First-principles data

| Crystal | System | Functional | Remark | Result |
|---|---|---|---|---|
| amorphous SiO2 surface with an OH density of 4.1 nm⁻² | etch step (*O)2SiF2 + HF(g) + HF(g) → (*O)SiF3 + *OH + HF(g) (HF breaking the Si-O back bond, with a second HF as the proton's relay; once the site has reacted with 1 HF), bonded neighbors of one Si in the initial state: F (1.57 Å), F (1.57 Å), O (1.61 Å), O (1.61 Å), lateral cell area 1.45 nm² | RPBE//r2SCAN+rVV10 | r2SCAN+rVV10 missed its lab check on barriers; one patch of a glass that a learned potential made; one site of one small amorphous model; the surface is metastable, as it has a lower form | E(TS) − E(adsorbed state) 1.47 eV; apparent activation barrier relative to the separated reactants 0.81 eV; E_TS − E_products(ads) 1.37 eV |
| α-Ga2O3 | Na replacing Ga, defect charge of -2 | DFT-r2SCAN | - | sodium–oxygen distance for the 3 closest oxygen neighbors 2.11 Å; radial force constant k_r between Na and each of its 3 nearest O neighbours 5.2 eV/Å²; d(Na–O) for the 4th–6th nearest O atoms 2.27 Å; k_stretch(Na–O) for the 4th–6th nearest O 1.7 eV/Å² |
| Zr–Rh pair (neutral atoms, isolated) | lowest-lying electronic state obtained | scalar-relativistic r2SCAN | - | HOMO energy at 0.3 Å -4.17 eV; HOMO energy at 0.35 Å -3.15 eV; HOMO energy at 0.4 Å -3.01 eV; HOMO energy at 0.45 Å -3.11 eV; HOMO energy at 0.5 Å -3.79 eV; HOMO energy at 0.6 Å -3.51 eV |
| wurtzite Al0.67Sc0.33N with Ca on 8.33% of the cation sites and Hf on 8.33% of the cation sites | stress-free, one quasi-random Al24Sc16Hf4Ca4N48 cell | r2SCAN+rVV10 | - | average Born effective charge of Ca perpendicular to the c axis 2.15 e; Z*_33(Ca), mean, with axis 3 along c 2.22 e; average Born effective charge of N perpendicular to the c axis -2.83 e; Z*_33(N), mean, with axis 3 along c -3.03 e |
| (111) face of silicon with all top-layer atoms singly terminated by OH | etch step (*Si)3Si(OH) + HBr(g) → (*Si)3SiBr + H2O(g) (HBr replacing OH), simulation box with 1.15 nm² in-plane area | transition-state theory on rev-vdW-DF2//r2SCAN+rVV10 | r2SCAN+rVV10 missed its lab check on barriers; a higher saddle may lie on the way; the saddle covers only a later part of the step | log₁₀[r(1 Torr, 25 °C)/s⁻¹] for reaction from the gas phase (r per free site) 1.9; log₁₀[r(1 Torr, 250 °C)/s⁻¹] for reaction from the gas phase (r per free site) 1.7; log₁₀[r(1 Torr, 600 °C)/s⁻¹] for reaction from the gas phase (r per free site) 1.5; log₁₀ k at 25 °C (barrier crossing from the start of the path, k in s⁻¹) 3.3; log₁₀ k at 250 °C (barrier crossing from the start of the path, k in s⁻¹) 7.2; log₁₀ k at 600 °C (barrier crossing from the start of the path, k in s⁻¹) 9.3 |
| reaction Mo(N(CH3)2)4(g) + 4 SiH2I2(g) → MoSi2(s) + 2 SiI4(g) + 4 CH3NCH2(g) + 6 H2(g) | - | rev-vdW-DF2 | this method missed its lab check, putting depositions too far uphill | reaction energy (electronic) 1.42 eV; free energy of reaction, ΔG_r, at 200 °C and a partial pressure of 1 bar for each gas -3.42 eV; free energy of reaction, ΔG_r, at 300 °C and a partial pressure of 1 bar for each gas -4.26 eV; free energy of reaction, ΔG_r, at 400 °C and a partial pressure of 1 bar for each gas -5.12 eV |
| wurtzite AlN with 4.17% B on the cation sublattice | (0001)-oriented film at -2% epitaxial strain, biaxial, one Al46B2N48 special quasirandom structure, uniform switching through the hexagonal layered (h-BN-type) phase | HSE06 on r2SCAN+rVV10 geometries | - | theoretical VBM–CBM gap (at the transition state) 5.0 eV |
| wurtzite AlN with In on 33.3% of the cation sites | (0001) film at -2% biaxial strain, one quasi-random Al32In16N48 cell, lowest unconstrained path found for polarization reversal in 48 formula units | DFT-r2SCAN | not checked against measurements | barrier height for polarization switching 92.8 meV per formula unit |